Simulation summary

compound; space group; theory; remark; DOS within ~0.2 eV of E_F [states/eV per atom]
tetragonal InSn₃; I4̄2d; HSE12+SOC; doubtful: the k-mesh, or the interpolation on it, may be too coarse; 0.412